Simulation summary

We ran r²SCAN on an O atom (bonded to 3 Ga; 2.93 Å from the defect) at an O vacancy holding two H (charge +2; as one H on metal and a hydroxyl; the missing O was bonded to 2 Ga and 1 Zn; nearest metals Ga at 1.8 Å, Zn at 1.9 Å, Ga at 2.4 Å, In at 2.8 Å and Zn at 3.6 Å) in a-InGaZnO4 (cooling rate 270 K/ps) (remark: such values missed their lab check; a learned potential made the glass; includes a lasting rearrangement of the glass) and found that its ¹⁷O C_Q is 6.51 MHz and its EFG tensor asymmetry is 0.10.